Computed values

crystal & space group & method & longest distance from Nb to its first shell of neighbours [Å] \\
\hline
NbRuCo2 & #25 & DFT-PBEsol & 2.668 \\